Calculated properties

Zn adatom at a close-packed Cu(100) step
functional: r²SCAN+rVV10
distance to the nearest Cu atom (at the step's foot): 2.44 Å
Bader charge (at the step's foot): 0.18 e
magnitude of its Hirshfeld spin moment (at the step's foot): 0.00 μB